Simulation summary

- Mg3Ca in Fm-3m, #225: PBEsol room-temperature resistivity 13.4 micro-ohm cm